DFT results

Task: estimate the PBEsol+D3(BJ) result for CaAg2Se2 (space group P-3m1).
Answer: hole effective mass (harmonic mean over directions) 0.245 m0

Q: What does optB86b-vdW give for Sc2Ge2S7 (space group C2/m)?
A: The hole effective mass (harmonic mean over directions) is 0.582 m0.

Task: estimate the PBEsol result for In2Al4P3As3 (space group P3m1).
Answer: hole effective mass (harmonic mean over directions) 0.223 m0

Task: estimate the rVV10 result for Li2ReBr4Cl2 (space group P-1) (remark: not the ground state; doubtful).
Answer: hole effective mass (harmonic mean over directions) 1.915 m0

Q: What does vdW-DF3-opt1 give for CaMgPt2O6 (space group R3)?
A: The hole effective mass (harmonic mean over directions) is 1.956 m0.

Q: What does r2SCAN give for InGa3AlP5 (space group Imm2)?
A: The hole effective mass (harmonic mean over directions) is 0.265 m0.

Q: What does TM give for ordered GaP0.2As0.8 (space group I-4m2)?
A: The hole effective mass (harmonic mean over directions) is 0.144 m0.

Q: What does PBEsol give for Zn3V2O8 (space group P-1)?
A: The hole effective mass (harmonic mean over directions) is 2.097 m0, the Hill shear modulus is 28.64 GPa, the Young's modulus (Voigt–Reuss–Hill average) is 75.82 GPa, the Poisson's ratio (Voigt–Reuss–Hill average) is 0.324 and the polycrystalline longitudinal sound velocity is 4.982 km s⁻¹.